DFT results

CdLa$_{4}$Ni (331) [F$\bar{4}$3m, cubic], without spin polarization by DFT (r2SCAN) → γ$_{surf}$ 0.88 J m⁻²